DFT results

* Ca<sub>5</sub>Ni<sub>2</sub>Sb(001) surface in No. 140, non-spin-polarized: PBEsol surface energy 0.66 J/m2
* HgCd4S5 in R3m, Ag on Hg's site: r2SCAN, against HSE06's band edges donor CTL below the CB minimum 1.39 eV, acceptor ionization energy 0.64 eV, depth ΔE of the deepest defect level from the closer of E<sub>c</sub> and E<sub>v</sub> 0.64 eV
* CdCoIn<sub>2</sub>(101) surface in No. 136, non-spin-polarized: RPBE surface energy 0.68 J/m2
* AlBCu<sub>2</sub>O<sub>4</sub> in No. 82: r²SCAN total magnetic moment per atom 0.00 μB per atom
* Ni<sub>7</sub>O<sub>16</sub>V in No. 164: r2SCAN+U+rVV10 bulk modulus 82 GPa
* FeSi2 in Cmce, no spin: r²SCAN formation energy per atom -0.28 eV/atom [lab value: FeSi2 (Cmce): formation enthalpy = -18.6 kcal/mol (298 K)]
* Si<sub>6</sub>Ta<sub>3</sub>V<sub>7</sub> in No. 189: PBEsol total magnetic moment per atom 0.00 μB per atom
* AgMgInSe3 in I-42d: r2SCAN+rVV10 density ρ 4.96 g/cm³, energy relative to competing phases 13 meV/atom, energy of cohesion 3.43 eV/atom
* BaCu<sub>2</sub>Pd<sub>3</sub> in No. 191: PBEsol formation energy per atom -0.34 eV/atom
* KNb<sub>2</sub>O<sub>6</sub>Ta<sub>2</sub> in No. 123: r²SCAN bulk modulus 214 GPa
* Al<sub>2</sub>BaMg<sub>10</sub>(131) surface in No. 69: r²SCAN surface energy 0.81 J/m2
* CoF<sub>36</sub>Mo<sub>3</sub>O<sub>4</sub>Sb<sub>4</sub> in No. 1: r2SCAN+U+rVV10 modulus of rigidity 11 GPa, Young's modulus 26 GPa
* Ge<sub>2</sub>O<sub>6</sub>Si in No. 15: r²SCAN volume per atom 14.7 Å3/atom
* AsGaSr in No. 62: r²SCAN formation energy per atom -0.75 eV/atom
* MgV4O8 in P-1: r2SCAN+U formation energy per atom -2.51 eV/atom
* FLa<sub>4</sub>N<sub>3</sub> in No. 65: r²SCAN density ρ 7.00 g/cm³, energy relative to competing phases 23 meV/atom, energy of cohesion 5.81 eV/atom, N(E<sub>F</sub>) 0.34 per eV per atom
* B<sub>2</sub>O<sub>3</sub>-I: the study of doping limits (r2SCAN, against HSE06's band edges) n-type doping limit (E<sub>CBM</sub> − E<sub>F</sub>) 1.58 eV, p-type doping limit above the VBM 1.02 eV
* AlCu<sub>2</sub>GaS<sub>4</sub> in No. 82: HSE06 calculated min. direct gap 2.65 eV
* KMg<sub>4</sub>O<sub>12</sub>P<sub>3</sub> in No. 58: r²SCAN modulus of rigidity 47 GPa, Young's modulus 120 GPa
* BiMgZr in No. 129: r²SCAN volume per atom 24.4 Å3/atom
* MgBeSi2As4 in I-4: r²SCAN formation energy per atom -0.31 eV/atom
* Al<sub>2</sub>Mg<sub>2</sub>Po<sub>5</sub> in No. 164: r2SCAN+rVV10 formation energy per atom -0.45 eV/atom
* Sb<sub>2</sub>Se<sub>2</sub>Te(11-20) surface in No. 160: r2SCAN+D4 surface energy 0.44 J/m2
* hollandite KO<sub>8</sub>V<sub>4</sub>, neutral O vacancy (Vac<sub>O</sub>), at the O-rich extreme: r²SCAN defect formation enthalpy ΔH<sub>f</sub> 3.57 eV
* ordered Hf<sub>0.25</sub>Ti<sub>0.75</sub>N(201) surface in No. 65: the study of adsorption in HSE06 (starting from r2SCAN's structures) E<sub>ad</sub> of H using HSE06 -0.38 eV, OH adsorption energy (HSE06) -1.779 eV, HSE06 adsorption energy of H relative to that of OH 1.40 eV
* GaGeLi<sub>3</sub>O<sub>5</sub> in No. 33: HSE06 calculated min. direct gap 5.29 eV
* GeMnZr in No. 189: PBEsol modulus of rigidity 68 GPa, Young's modulus 174 GPa
* Mg2NbN3 in C2/m, (131) surface: r²SCAN surface energy 1.18 J/m2
* double perovskite Ba<sub>2</sub>MgMoO<sub>6</sub>: r2SCAN+rVV10 total magnetic moment per atom 0.00 μB per atom
* LaLiSb in No. 194: r2SCAN+rVV10 density ρ 5.73 g/cm³, energy relative to competing phases 6 meV/atom, energy of cohesion 3.95 eV/atom, N(E<sub>F</sub>) 0.46 per eV per atom
* Mg5CdS6 in P31m: r²SCAN bulk modulus 60 GPa
* Bi<sub>2</sub>Cu<sub>2</sub>La in No. 63, non-spin-polarized: r2SCAN+rVV10 formation energy per atom -0.45 eV/atom